| Formula | System | Theory | Remark | Result |
|---|---|---|---|---|
| SiO2 on Si0.75Ge0.25(001) strained to Si | Si vacancy (charge -1; spin moment 1 μB; 8.9 Å into the Si0.75Ge0.25 from the interface; nearest its centre are Si at 1.5 Å, Si at 2.0 Å and Si at 2.1 Å) in a stack | PBEsol on HSE06 geometries | atoms' shifts narrowly missed their lab check; one small model of the interface; the alloy is an ordered stand-in | defect-induced initial-state Si 2p core-level shift for one atom 1.5 Å from the defect center 0.62 eV; defect-induced initial-state Si 2p core-level shift for one atom 2.0 Å from the defect center -0.23 eV; defect-induced initial-state Si 2p core-level shift for one atom 2.1 Å from the defect center -0.25 eV; defect-induced initial-state Ge 2p core-level shift for one atom 2.3 Å from the defect center -0.33 eV; defect-induced initial-state Si 2p core-level shift for one atom 3.5 Å from the defect center -0.18 eV; defect-induced Ge 2p core-level binding energy shift (initial-state approximation, single atom at 3.6 Å from the defect centre, lower-valued of 2 groups there) -0.38 eV |
| SiO$_{2}$ on the basal planes of 4H-SiC | Si vacancy (charge -3; spin moment 1 μB; 6.4 Å into the 4H-SiC from the interface at the C face (000-1) of 4H-SiC; nearest its centre are C at 2.1 Å, C at 2.1 Å and C at 2.1 Å) in a stack | PBEsol on HSE06 geometries | atoms' shifts narrowly missed their lab check; one small model of the interface | average initial-state Si 2p BE shift due to the defect for 2 atoms 3.1 Å from its center -1.21 eV; defect-induced initial-state C 1s core-level shift for one atom 3.1 Å from the defect center -1.28 eV |
| HfO2 on Si(001) | Si dangling bond (backed by three Si) with added Cl (charge 0; at the interface; nearest its centre are Cl at 1.1 Å, Si at 1.1 Å and Si at 2.8 Å) in a stack | PBEsol on HSE06 geometries | atoms' shifts narrowly missed their lab check; one small model of the interface | defect-induced initial-state Si 2p core-level shift for one atom 1.1 Å from the defect center 0.40 eV; average initial-state Si 2p BE shift due to the defect for 2 atoms 2.8 Å from its center -0.17 eV; defect-induced initial-state Si 2p core-level shift for one atom 2.9 Å from the defect center 0.03 eV; defect-induced initial-state O 1s core-level shift for one atom 3.2 Å from the defect center 0.05 eV; defect-induced initial-state Hf 4f core-level shift for one atom 3.3 Å from the defect center -0.23 eV; defect-induced O 1s core-level binding energy shift (initial-state approximation, single atom at 3.6 Å from the defect centre, lower-valued of 2 groups there) -0.40 eV |
| fully strained Si$_{0.5}$Ge$_{0.5}$ on Si(001) | Si vacancy (charge -2; 3.4 Å into the Si from the interface; nearest its centre are Si at 1.2 Å, Si at 2.1 Å and Si at 2.1 Å) in a stack | PBEsol on HSE06 geometries | atoms' shifts narrowly missed their lab check; one small model of the interface | defect-induced initial-state Si 2p core-level shift for one atom 3.7 Å from the defect center -0.30 eV; average initial-state Si 2p BE shift due to the defect for 3 atoms 3.8 Å from its center -0.53 eV; average initial-state Si 2p BE shift due to the defect for 3 atoms 3.9 Å from its center -0.54 eV; defect-induced initial-state Si 2p core-level shift for one atom 4.4 Å from the defect center -0.37 eV |